Compound, Space group, Functional, Remark, Enthalpy of formation [eV/atom]
Ba6SnS8, Fm-3m, SCAN, doubtful: it includes the strain energy of another functional's geometry, -2.0
Ta2TiB6, P6/mmm, DFT-PBEsol, -, -0.9